Simulation summary

According to GGA-PBEsol, PtNi₃Ge₂Si₂ (Pm, #6) (+0.75% (001) biaxial strain) has a density of states within about 0.2 eV of the Fermi level of 0.303 states/eV per atom.
According to r²SCAN, ordered ZnS₀.₅Se₀.₅ (P4̄m2, #115) has a volume of 21 Å³ per atom.